First-principles data

According to r²SCAN ΔSCF on r²SCAN+rVV10 geometries, a surface Zn atom (bonded to 3 O, and to N of the adsorbate; 1.6 Å below the adsorbate-free surface's top heavy atom) beside reacted SiH3(NMe2) (split into C2H8NSi (on O and Zn) and H (on Ga)) on clean a-InGaZnO4 slab (coverage 0.86 × 10¹⁴ cm⁻²) (remark: its lab check passed, but had no case like this; one small patch, and a learned potential made the glass; other products may be lower) has a core-level Zn 2p3/2 binding-energy shift (relative to the substrate's own line) of 0.12 eV, an initial-state part of the Zn 2p3/2 shift (relative to the substrate's own line) of 0.07 eV and a final-state (screening) part of the Zn 2p3/2 shift (relative to the substrate's own line) of 0.05 eV.